Computed values

* orthorhombic Ba2VN3 (Cmce), S_N center, 8f site at (0, 0.1, 0.37), most favorable growth conditions for the defect: r2SCAN with HSE06 band edges (remark: further charges may be stable) defect formation energy ΔH_D,q (q = +1, E_F = E_V) -0.23 eV, defect formation energy ΔH_D,q (q = 0, E_F = E_V) 1.79 eV
* triclinic SrY2Si3O10 (P-1), vanadium substituting for Y, Wyckoff 2i, x = 0.34, y = 0.24, z = 0.69, growth conditions giving the defect its lowest formation energy: r2SCAN with HSE06 band edges defect formation energy ΔH_D,q (q = +2, E_F = E_V) -3.63 eV, defect formation energy ΔH_D,q (q = +1, E_F = E_V) -2.17 eV, defect formation energy ΔH_D,q (q = 0, E_F = E_V) 0.40 eV, defect formation energy ΔH_D,q (q = -1, E_F = E_V) 4.93 eV, defect formation energy ΔH_D,q (q = -2, E_F = E_V) 11.81 eV